DFT results

formula; symmetry; case; method; result
SrZn₂GeSi; I4mm; neutral strontium monovacancy, supercell size: 25 atoms; optB88-vdW; density of states within about 0.4 eV of the Fermi level 0.220 states/eV per atom
Na₃Mg₂BiO₆; C2/m; neutral lithium in an interstitial position, pure-element reservoirs, 36-atom supercell; PBEsol; formation energy -0.12 eV